Calculated properties

| Crystal | Symmetry | System | Method | Remark | Result |
|---|---|---|---|---|---|
| ZrBi2 | Pnma | - | r²SCAN | - | cell volume per atom 27 A^3/atom |
| trigonal NiRe2O8 (nickel perrhenate) | P-3m1 | - | r2SCAN+U+rVV10 | the magnetic order is undecided | maximum local magnetic moment 1.73 μ_B; μ_0M_s 0.14 T; energy of the lowest non-ferromagnetic order relative to the ferromagnetic state 0.0 meV per magnetic atom |
| (310)-oriented orthorhombic Al5AsP4 surface | Cmc21 | - | r²SCAN | - | surface formation energy 0.9 J/m2 |
| monoclinic Ag4Hg4V3O12(AsO4) | C2 | - | r²SCAN | - | cell volume per atom 14 A^3/atom |
| cubic Ta6Pd16Si7 | Fm-3m | - | r²SCAN | - | cell volume per atom 15 A^3/atom |
| monoclinic Ag2Ga2SeS3 | C2 | - | r2SCAN+rVV10 | - | formation energy from the elements -0.6 eV/atom |
| Na4RuIr3Ge4 | Pm | - | r²SCAN | - | cell volume per atom 17 A^3/atom |
| BaAlGeN3 | Pmc21 | (110) surface | DD-RSH-CAM, as a correction to r2SCAN | - | DD-RSH-CAM ionization potential of the most stable surface 3.29 eV; EA (DD-RSH-CAM) -0.60 eV |
| kyanite (Al2SiO5) | - | hydrogen interstitial (H_i) | r²SCAN | - | Eb of one added H atom -3.27 eV; effective volume of one added hydrogen atom 2.9 Å3; Δμ_tot of the cell upon incorporation of a single H atom 1 μ_B |
| CaBi2O6 | P42/mnm | - | HSE06 | - | computed minimum direct band gap 0.94 eV |
| rhombohedral MoGa6Al7Sb7As7 | R3 | - | HSE06 | - | computed energy gap 0.0 eV |
| Y4AgHg3 | Im-3m | neutral Hg vacancy | r²SCAN | - | net moment change per monovacancy (ΔM_vac) 0.00 μ_B |
| Na4Cu6Mg2As4SeS12 | I-42m | (100) surface | r²SCAN | - | surface formation energy 0.3 J/m2 |
| tetragonal AcSn3 | I4/mmm | - | r²SCAN | - | cell volume per atom 30 A^3/atom |
| monoclinic KBaCaYTe4 | P2/m | - | r2SCAN+rVV10 | - | magnetization M 0.0 μB per atom |
| orthorhombic Cs2SnF4 | Pnma | - | r²SCAN | - | formation energy from the elements -2.8 eV/atom |
| monoclinic TcO3F (pertechnetyl fluoride) | P21/c | - | derived from HSE06, and from the study of self-trapping (r2SCAN+rVV10, with the carrier's self-interaction removed) | - | computed band-gap energy reduced by the depth of the small hole polaron level 2.41 eV |
| (40-1)-oriented monoclinic LaCoAl surface | C2/m | spin polarisation off | PBEsol | - | WF 3.1 eV |
| (101)-oriented orthorhombic Ni7AlP surface | Pmmm | spin polarisation off | LDA | - | surface formation energy 2.5 J/m2 |
| orthorhombic SrMo2O5 | Cmmm | - | a learned potential, on a structure that the potential relaxed and DFT didn't | - | V_MLIP (MLIP-relaxed geometry, not DFT-relaxed) 11.49 A^3/atom; MLFF formation energy E_form of the MLFF-optimised structure without DFT re-optimisation -2.371 eV/atom; ML-potential decomposition energy (negative if stable, structure relaxed by the potential and not by DFT) 91 meV atom⁻¹ |
| monoclinic K3GdI6 | C2 | - | r2SCAN+rVV10 | the magnetic order is undecided | magnetization M 0.7 μB per atom |
| hexagonal LiNi5Sn3 | P63/mcm | - | r²SCAN | - | formation energy from the elements -0.1 eV/atom |
| Sc2Nb5Ga3Al20 | Cmmm | - | r²SCAN | - | E_hull (compound itself excluded from the hull) 32 meV atom⁻¹; cohesive energy 4.44 eV/atom; density of states at the Fermi energy 0.18 per eV per atom |
| (10-17)-oriented rhombohedral LaPaC2 surface | R-3m | - | r2SCAN+rVV10 | - | surface formation energy 1.3 J/m2 |
| orthorhombic Re2MnOsIr4 | Pmma | - | r²SCAN | - | maximum local magnetic moment 3.50 μ_B; μ_0M_s 0.00 T; modulus of the electron spin polarization P(EF) 0.00 %; energy of the lowest non-ferromagnetic order relative to the ferromagnetic state -285 meV per magnetic atom |
| Ti2BN | P21/m | - | r²SCAN | - | volumetric mass density 4.87 g/cm3; E_hull (compound itself excluded from the hull) 31 meV atom⁻¹; cohesive energy 6.52 eV/atom; density of states at the Fermi energy 0.37 per eV per atom |
| tetragonal AgPb2Nb3O10 | I41/amd | - | r²SCAN | - | cell volume per atom 14 A^3/atom |
| (331)-oriented cubic VIrSi surface | F-43m | - | r²SCAN | may be polar | surface formation energy 2.5 J/m2 |
| (10-1)-oriented monoclinic Cs2RbAl2AsSe3 surface | P21/m | - | band alignment in G0W0 (on r2SCAN's bands) | - | IP (G0W0) 3.76 eV; depth of the G0W0 conduction band minimum below the vacuum level at the most stable surface 0.57 eV |
| monoclinic Ca7Mn16BeAs16 | Pm | - | r²SCAN | - | cell volume per atom 21 A^3/atom |
| Ti3Ta3Ru8Sn2 | Pm-3m | (211) surface | r2SCAN+rVV10 | - | surface formation energy 2.4 J/m2 |
| LaB7C3N4 | P63/m | - | r²SCAN | - | cell volume per atom 13 A^3/atom |